Compound & Symmetry & Method & Mixing enthalpy with respect to Pmm2 Pb$_{2}$SeTe and Pmm2 Sn$_{2}$SeTe [meV/atom] \\
\hline
SnPbSeTe & C2 & PET-OMat-S (machine-learned potential) & 1.502 \\
Sn$_{3}$PbSe$_{2}$Te$_{2}$ & Fmm2 & SCAN+rVV10 & 3.054 \\